Simulation summary

the reaction Ru(tmm)(CO)3* → Ru(CH2C(CH)CH2)(CO)3* + H* on Al-terminated RuAl(100) precovered with 1.9 tmm per nm², 1.61 nm² cell, tmm: trimethylenemethane by optB88-vdW//rev-vdW-DF2 (remark: the same calculation in rev-vdW-DF2 missed its lab check on clean surfaces' barriers; it binds differently on the clean surface) => transition-state destabilisation relative to the clean surface, both energies referenced to the gas (positive = less stable) -0.16 eV
m-zirconium oxide, vacancy–Nb complex (v(O)–Nb(Zr)), charge 0, spin 1/2, on the O site with 4 Zr at a mean 2.21 Å, about C1 symmetry, nucleus: Nb with 6 O at 2.04 to 2.26 Å, part of the defect and with the most spin by r2SCAN on HSE06 geometries => Voronoi spin population of the atom 0.740 electrons
clean Mo(110) surface, band of the symmetric C-H stretch of CH3 bonded to three Mo (one mode per cell) at the reacting site after the step OMe* → O* + CH3* (earlier: OMe is adsorbed alone), simulation cell of 1.1 nm² by r2SCAN+rVV10 (remark: such values missed their lab check in r2SCAN+rVV10; the product may have lower forms) => harmonic vibrational wavenumber ν̃ 2682 cm⁻¹, anharmonic frequency (Morse estimate) 2550 cm⁻¹, ω_harm (D in place of H) 1938 cm⁻¹
tungsten silicide (WSi2) [I4/mmm], Nb substitutional on W (Nb(W)) by r2SCAN meta-GGA => partial charge on niobium from Bader analysis 0.76 e, atomic magnetic moment of niobium 0 μ_B, Ω_rel 3.0 Å3, shortest Nb-Si interatomic distance 2.62 Å, shortest Nb-W interatomic distance 3.23 Å
gallium(III) antimonide (GaSb) [F-43m], compressive loading in the [110] direction, uniaxial stress state by RPBE (remark: not checked against measurements) => ideal compressive strength σc (first local maximum in true stress) 11.8 GPa, compressive ε_eng at σ_peak 15 %
beta-trisilicon tetranitride, vacancy–C complex (v(N)–C(Si)), at the N site with 3 Si neighbors (average distance 1.73 Å), spin moment 0 μB in the +3 charge state and 1 μB in the +2 charge state by DD-r2SCAN (remark: one charge is never the lowest (negative U)) => (3+/2+) charge transition level above the VBM 1.74 eV, (3+/2+) charge transition level below the CBM 5.22 eV
amorphous In-Ga oxide (In:Ga = 1:5), In atom (bonded to 4 O; 3.21 Å from the defect) at interstitial H (charge +1; as a hydroxyl; nearest metals Ga at 2.3 Å, Ga at 2.5 Å, Ga at 2.7 Å, In at 2.9 Å and In at 3.1 Å) by HSE06 on r2SCAN geometries (remark: such values missed their lab check, which had only other elements; a learned potential made the glass) => ¹¹⁵In quadrupolar coupling constant C_Q -386 MHz
diamond (Fd-3m) with As on 1.56% of the C sites (2.8×10²¹ cm⁻³), periodic array of neutral dopants, at the undoped r2SCAN lattice, no spin-orbit coupling by TASK on r2SCAN geometries (remark: the same calculation in HSE06 missed its lab check) => rigid-band electron optical effective mass of the undoped host at equal carrier density 0.403 m_0, unscreened Drude plasma frequency of the pure host with equivalent rigid-band electron doping 3.08 eV
amorphous Si2N2O terminated with 1.7 NH2, 3.4 OH and 3.4 NH per nm², O atom (in HO2; bonded to H and O; accepting an H bond from O, donating an H bond to N) of the adsorbed product of the step NH2* + H2O2 → OOH* + NH3, surface coverage 0.85 nm⁻² by r2SCAN on r2SCAN+rVV10 geometries (remark: one small patch, and a learned potential made the glass; the surface is metastable, as it has a lower form; the product may have lower forms; less sure, as electrons probably drifted into a level that the hole pulls down) => Bader charge on O in the core-hole state, including the charge of the hole -0.40 e, increase in the adsorbate's Bader electron population with the core hole (an overestimate of the charge transfer) 0.31
Rh(EtCp)(chd) adsorbed on Rh(211) precovered with 7.3 CO per nm², 1.78 nm² cell, chd: 1,3-cyclohexadiene by optB88-vdW//rev-vdW-DF2 (remark: the same calculation in rev-vdW-DF2 missed its lab check on clean surfaces) => adsorption energy E_ads (negative = bound) -2.83 eV
hydroxylated α-cristobalite SiO2(101) (single silanols, 4.9 OH/nm²), band of the O-H stretch of weakly hydrogen-bonded OH bonded to Si (the higher in wavenumber of 2 such; 3 modes per cell) at the reacting site before the step O-H* + HfI4 → O-HfI3* + HI, simulation cell of 1.6 nm² by r2SCAN+rVV10 => mean bond length ⟨r⟩ of the stretching bonds 0.964 Å, interatomic force constant along the bond axis, from the Cartesian Hessian 48.9 eV/Å², length of the H···O hydrogen bond 2.55 Å
AlN(0001) with 75% F coverage relative to the top-layer Al sites, C atom (bonded to 3 H and N; C-N 1.50 Å) of intact adsorbed HNMe2, surface coverage 1.00 nm⁻² by r2SCAN ΔSCF on r2SCAN+rVV10 geometries (remark: its lab check passed, but had no case like this; the slab has an unscreened polarization field; the slab's own field lowers the top's lines by roughly 0.55 eV against the substrate's; a bond of the surface opens) => binding energy Eb of the carbon 1s level with respect to the vacuum level of the surface without adsorbates (calibrated to one measured line) 291.05 eV
tetragonal P42/nmc phase of HfO2 with sulfur on 3.12% of the anion sites, unstrained Hf32O62S2 supercell by DFT (PBEsol) (remark: the same calculation in r2SCAN+rVV10 missed its lab check; the tetragonal cell is distorted, and is tetragonal only on average) => total energy relative to the ferroelectric orthorhombic phase (Pca21) 53.4 meV per formula unit
amorphous 3:2:1 indium-gallium-zinc oxide, O atom (bonded to 1 In, 2 Ga and 1 Zn; 4.00 Å from the defect) at an O vacancy holding two H (charge +2; as one H on metal and a hydroxyl; the missing O was bonded to 2 In and 1 Ga; nearest metals In at 2.0 Å, In at 2.1 Å, Ga at 2.8 Å, Ga at 3.0 Å and Ga at 3.4 Å) by HSE06 on r2SCAN geometries (remark: such values missed their lab check; a learned potential made the glass) => electric quadrupole coupling constant C_Q of the O-17 nucleus -3.61 MHz
amorphous 5:1:6 indium-gallium-zinc oxide, O atom (bonded to 1 In, 1 Ga and 1 Zn; 3.81 Å from the defect) at an O vacancy with one H 2.7 Å away (charge -1; as H on metal; the missing O was bonded to 2 In and 2 Zn; the metals nearest to the vacant site are In at 1.7 Å, Zn at 1.9 Å, In at 2.0 Å, Zn at 2.7 Å and Ga at 3.6 Å) by HSE06 on r2SCAN geometries (remark: such values missed their lab check; a learned potential made the glass; it may ionize in a larger cell; metals trap two of the electrons, and in HSE06 such forms are almost never as stable as charge +1) => electric quadrupole coupling constant C_Q of the O-17 nucleus 4.41 MHz
interstitial hydrogen in amorphous indium gallium magnesium oxide (In:Ga:Mg = 1:1:1), charge -1 (hydroxyl), O–Ga bond length 1.87 Å, O–Mg 2.10 and 2.20 Å, H to next O 1.65 Å by r2SCAN meta-GGA (remark: a learned potential made the glass; this method's wavenumbers just missed their lab check) => ω(O-H), harmonic stretch 2965 cm⁻¹, d_O-H 1.004 Å, Bader net charge on hydrogen 0.61 e
B4 zinc(II) oxide, Cr substitutional on Zn (Cr(Zn)), charge +1, spin 3/2, about Cs symmetry, nucleus: Zn with 4 O at 1.95 to 1.99 Å, 3.32 Å from the atom with the most spin, mean of 2 alike by HSE06 hybrid DFT => eQV_zz/h (⁶⁷Zn) 8.77 MHz, nuclear quadrupole coupling asymmetry η 0.51, Voronoi spin population of the atom 0.007 electrons, s-projected spin magnetization within the atom's PAW sphere 0.002 electrons, Np↑ − Np↓ in the atom's PAW sphere 0.002 electrons, d-orbital spin population in the atom's PAW sphere 0.002 electrons
amorphous Ta2O5 with a surface OH concentration of 4.7 × 10¹⁴ cm⁻², etch step *Ta + *OH + HI(g) → *Ta-I + H2O(g) (HI turning OH into H2O), initial Ta coordination: O at 1.86, O at 1.90, O at 1.93, O at 1.97, O at 2.16, O at 2.17 Å, lateral cell area 1.27 nm² by r2SCAN+rVV10 (remark: not checked against measurements; a higher saddle may lie on the way; one patch of a glass that a learned potential made; the saddle covers only a later part of the step; the saddle covers only part of the step; the surface is metastable, as it has a lower form) => reverse barrier from the adsorbed products 0.07 eV
N in place of O at the 180° domain wall on (010) in polar orthorhombic (Pca21) ZrO2, with the tetragonal pattern kept and the polar layers in register, charge -1, defect at (0.25, 0.25, 0.25) of the non-polar parent's cell, 4-fold O site, one defect per 54 Å² of wall, wall moving with oxygen staying in its cation tetrahedron by r2SCAN+rVV10 (remark: not checked against measurements) => barrier to domain-wall motion in the defect-free reference, same wall area 0.096 eV
CoSi2 [Fm-3m], Ir migration by the vacancy mechanism, starting from Ir on Si's site and a vacancy of Si, whose lowest pair has Ir moved to Co's site by optB86b-vdW on r2SCAN geometries (remark: the same calculation in r2SCAN missed its lab check; an upper bound; a lower path may be missing) => activation energy of diffusion at a fixed vacancy concentration 1.57 eV
pristine (110) surface of rutile TiO2, ordered monolayer of the thiol C6H6S (R-SH → RS* + H*, R = phenyl, H* on a surface anion), packing density 2.61 molecules/nm², 1 per supercell by rev-vdW-DF2 (remark: this kind of calculation missed its lab check; sensitive to the slab's thickness; such changes were mostly too negative) => work function change upon coating (vacuum level shift, no band bending) -0.55 eV
amorphous In-Ga-Zn oxide (In:Ga:Zn = 1:2:1), Ga atom (bonded to 4 O at 1.80 to 1.85 Å), defect-free, quenched sample 6 by r2SCAN meta-GGA (remark: such values missed their lab check; a learned potential made the glass) => C_Q(⁷¹Ga) -8.8 MHz, asymmetry parameter of the nuclear quadrupole interaction 0.81
α-aluminium oxide, O–La complex (O(i)–La(Al)), charge -1, spin 1/2, about C1 symmetry, nucleus: Al with 7 O at 1.84 to 2.12 Å, 1.85 Å from the atom with the most spin by PBEsol on HSE06 geometries (remark: this charge is never the stable one) => ²⁷Al quadrupolar coupling constant 3.18 MHz, Voronoi spin population of the atom -0.003 electrons
solid Fe(C9H12Br)2 (C9H12Br has SMILES CC(C)(C)[c-]1ccc(Br)c1), P21/c phase, molecular solid, 4 formula units in each primitive cell by rev-vdW-DF2 => Fe-C bond length (avg.) 2.038 Å, shortest C···H contact between neighbouring molecules 2.69 Å, shortest Br···H contact between neighbouring molecules 2.89 Å, shortest intermolecular H···H distance 2.25 Å
zinc blende Al0.75Sc0.25N co-doped with 4.17% Mg and 4.17% Si on the cation sites, fully relaxed, single Al32Sc12Si2Mg2N48 SQS by r2SCAN+rVV10 => effective number of nearest neighbors of Si 4.0, average length of bonds to Si 1.789 Å, effective number of nearest neighbors of N 3.8, average length of bonds to N 1.930 Å
O-capped TiN(111), 1 ML O at next-layer N sites, H on one O in three, band of the symmetric Ti-O stretch of OH bonded to three Ti (mixed with the Ti-O stretch of O bonded to three Ti; the higher in wavenumber of 2 such; 3 modes per cell), simulation cell of 0.9 nm² by r2SCAN+rVV10 (remark: such values missed their lab check in r2SCAN+rVV10; an idealized termination) => intensity-weighted band center in the harmonic approximation 495 cm⁻¹, ω_harm (D in place of H) 488 cm⁻¹
second transition state of the wet acid etch step breaking the Si-N bond of the silicon nitride cluster SiF3-NHSiH3 with H3O⁺ in water, 1 further explicit water, etchant at 1 mol/L, associative path; at this point: H transfer by B3LYP-D4/C-PCM => Si–N(leaving group) distance 1.878 Å, magnitude of the imaginary frequency ν‡ 156 cm⁻¹
conversion of aqueous [VO(H2O)5]²⁺ to [VO(H3SiO4)(H2O)4]⁺ by uptake of H3SiO4⁻ and loss of H2O, ligand, in any protonation state: silicate by ωB97M-V/C-PCM//B3LYP-D4 with no outer waters (remark: the same calculation in ωB97M-V/SMD missed its lab check) => log stability constant (log₁₀ K) at 25 °C 26.3
In-Ga-O in the amorphous phase (In:Ga at. ratio 1:1), In atom (bonded to 6 O; 2.80 Å from the defect) at an O vacancy with one H 3.2 Å away (charge -1; as H on metal; the missing O was bonded to 3 In and 1 Ga; the metals nearest to the vacant site are Ga at 1.7 Å, In at 1.8 Å, In at 2.5 Å, Ga at 3.6 Å and Ga at 3.7 Å) by r2SCAN meta-GGA (remark: not checked against measurements; a learned potential made the glass; metals trap two of the electrons, and in HSE06 such forms are almost never as stable as charge +1; without the cell's charged background, about 0.2 eV higher per unit of positive charge; with the core hole its sign may differ) => In 1s BE shift (initial state only) vs. mean In BE of the defect-free film -0.02 eV, initial-state chemical shift of the In 1s XPS binding energy from the same atom's defect-free value 0.19 eV
In-Ga-O in the amorphous phase (In:Ga at. ratio 2:1), O atom (of a hydroxyl; neighbours Ga at 1.93 Å (which has 6 O), In at 2.08 Å (5 O); H at 1.011 Å; 1.01 Å from the defect) at an O vacancy holding two H (charge +2; as one H on metal and a hydroxyl; the missing O was bonded to 2 In and 2 Ga; nearest metals Ga at 1.8 Å, Ga at 1.9 Å, In at 2.7 Å, In at 3.2 Å and Ga at 3.5 Å) by r2SCAN meta-GGA (remark: not checked against measurements; a learned potential made the glass; includes a lasting rearrangement of the glass; without the cell's charged background, about 0.2 eV higher per unit of positive charge; with the core hole its sign may differ) => O 1s BE shift (initial state only) vs. mean O BE of the defect-free film 0.59 eV, initial-state chemical shift of the O 1s XPS binding energy from the same atom's defect-free value 0.85 eV
elemental silicon (Si) [Fd-3m], periodically ordered alloy containing 1 N_Si per 16 Si lattice sites, neutral Si15N supercell, space group R3m, (111)[11-2] shear, all other stress components relaxed by r2SCAN meta-GGA (remark: the structure may change to another form before the highest stress; the cell distorts with no load, and only one orientation of that was followed) => deformation energy (16.6% strain in shear) 51.8 meV atom⁻¹, deformation energy (20.1% strain in shear) 68.9 meV atom⁻¹, deformation energy (23.6% strain in shear) 88.9 meV atom⁻¹, deformation energy (27.1% strain in shear) 111.3 meV atom⁻¹, deformation energy (30.6% strain in shear) 135.6 meV atom⁻¹, deformation energy (34.1% strain in shear) 160.6 meV atom⁻¹
monoclinic HfO2 [P21/c], interstitial Ir, charge 0, spin 1/2, about C1 symmetry, nucleus: O with 4 Hf at 2.06 to 2.38 Å, 2.54 Å from the atom with the most spin by HSE06 hybrid DFT (remark: this charge is never the stable one) => ¹⁷O principal hyperfine coupling constant (smallest in magnitude) -6.37 MHz, ¹⁷O HFC principal value Aii (second largest in magnitude) -6.66 MHz, ¹⁷O A-tensor eigenvalue of largest magnitude -14.1 MHz, core spin-polarisation contribution to A_iso(¹⁷O) 1.76 MHz